Calculated properties

1. the reaction Ru(CH3C(CH2)CH3)Cl(CO)3* → RuCl(CO)3* + CH3C(CH2)CH3* on Al/Ru-terminated RuAl(110): RPBE//rev-vdW-DF2 (remark: this method puts whole depositions too far uphill; a ligand is bound by another atom than usual) reaction energy with each species adsorbed separately -0.06 eV
2. a-InGaZnO4, reaction Ga-O + NH3 → Ga-NH2 + H-O of one molecule with one Ga-O bond, lowest found in a search over such bonds: r2SCAN on r2SCAN+rVV10 geometries (remark: the same calculation in r2SCAN+rVV10 missed its lab check on reaction energies; a learned potential made the glass; the search is unsure in glasses with a metal; the attacked bond doesn't fully break; includes a lasting rearrangement of the glass) energy of reaction from the separated gas molecule and glass, negative when energetically favored 0.12 eV
3. reaction RhO(MeCp)* → Rh(MeCp)* + O* on Rh(100): optB88-vdW//rev-vdW-DF2 (remark: this method puts whole depositions too far uphill; a bond is so stretched that an adsorbate may be little more than its pieces; a ligand is bound by another atom than usual; an adsorbate's ring lies on the surface, and has nearly left its metal) reaction energy with each species adsorbed separately -0.22 eV
4. the reaction Si2H6* → 2 SiH3* on Co/Si-terminated CoSi(100) precovered with 3.4 CO per nm², 1.17 nm² cell: rev-vdW-DF2 (remark: not checked against measurements; it may split as it lands) reaction energy with each species adsorbed separately -0.43 eV
5. reaction Si3H8* → SiH3SiHSiH3* + H* on Ni-terminated δ-Ni2Si(100) (axes b < a < c) precovered with 2.9 PF3 per nm², 1.05 nm² cell: optB88-vdW//rev-vdW-DF2 (remark: not checked against measurements; the layer rearranges into a higher form than its reference, and a lower one may exist; an adsorbate has partly split; it may split as it lands) reaction energy with each species adsorbed separately -0.14 eV
6. H-terminated Ge(110) except at the reaction site, reaction F* + H* → HF(g) (recombinative desorption) at two bonded surface atoms (Ge-F and Sn-H), 1.36 nm² cell: rev-vdW-DF2//r2SCAN+rVV10 (remark: not checked against measurements) ΔE to the non-interacting products (reaction energy) 0.96 eV, ΔE(ads. products), pre-desorption reaction energy 0.68 eV, energy required to desorb the gaseous product 0.28 eV
7. surface reaction Mo(NH3)(PF3)5(ads) → Mo(NH3)(PF3)4(ads) + PF3(ads) on Mo/N-terminated β-Mo2N(001): rev-vdW-DF2 (remark: this method puts whole depositions too far uphill) reaction energy with each species adsorbed separately -1.77 eV
8. the reaction RuF* → Ru* + F* on Ru/Si-terminated CsCl-type RuSi(110) precovered with 4.1 F per nm², 0.97 nm² cell: r2SCAN+rVV10//rev-vdW-DF2 (remark: this method puts whole depositions too far uphill; the surface itself rearranges) reaction energy with each species adsorbed separately 0.40 eV
9. the reaction CO2* → CO* + O* on Si-terminated HfSi(210) (axes b < c < a): rev-vdW-DF2 (remark: not checked against measurements) reaction energy with each species adsorbed separately -1.05 eV
10. the reaction HI* → H* + I* on Ru(0001) precovered with 1.9 (MeCp) per nm², 1.59 nm² cell: rev-vdW-DF2 (remark: not checked against measurements) reaction energy with each species adsorbed separately -2.42 eV
11. a-GeSe, reaction Ge-Ge + H2S → Ge-SH + H-Ge of one molecule with one Ge-Ge bond, at one 2.59 Å bond picked for a low transition state, with the attacked Ge bonded to 3 Se and 1 Ge, and the leaving Ge to 2 Se and 2 Ge at angles of 95°, 100° and 168° to the bond: rev-vdW-DF2 on r2SCAN+rVV10 geometries (remark: the same calculation in r2SCAN+rVV10 missed its lab check on reaction energies; a learned potential made the glass; other bonds change too) energy of reaction from the separated gas molecule and glass, negative when energetically favored 0.53 eV
12. reaction MoH2Cp2* → MoHCp2* + H* on Mo(110): RPBE//rev-vdW-DF2 (remark: this method puts whole depositions too far uphill; an adsorbate's ring lies on the surface, and has nearly left its metal) reaction energy with each species adsorbed separately -0.21 eV
13. elementary step HCOOH* → CHOH* + O* on PF3-covered Ir(111) with 2.9 preadsorbed PF3 per nm², 1.03 nm² cell: RPBE//rev-vdW-DF2 (remark: not checked against measurements) reaction energy with each species adsorbed separately 0.42 eV
14. a-MgSiO3, reaction Mg-O + NH3 → Mg-NH2 + H-O of one molecule with one Mg-O bond, at one 2.19 Å bond picked as typical, with the attacked Mg bonded to 6 O, and the leaving O to 1 Si and 3 Mg at angles of 90°, 90° and 99° to the bond: r2SCAN on r2SCAN+rVV10 geometries (remark: the same calculation in r2SCAN+rVV10 missed its lab check on reaction energies; a learned potential made the glass; other bonds change too; the search is unsure in glasses with a metal) energy of reaction from the separated gas molecule and glass, negative when energetically favored 1.51 eV
15. reaction Al(CH3)(Cp)* → Al(CH3)* + (Cp)* on Al-terminated NiAl(100): r2SCAN+rVV10//rev-vdW-DF2 (remark: this method puts whole depositions too far uphill; an adsorbate's ring lies on the surface, and has nearly left its metal) reaction energy with each species adsorbed separately -1.31 eV
16. clean GaSb(110), reaction Te (adatom) + Sb (top layer) → Te (top layer) + Sb (adatom) (an adatom's exchange into the top layer), 1.58 nm² cell: rev-vdW-DF2//r2SCAN+rVV10 (remark: not checked against measurements) ΔrE -0.33 eV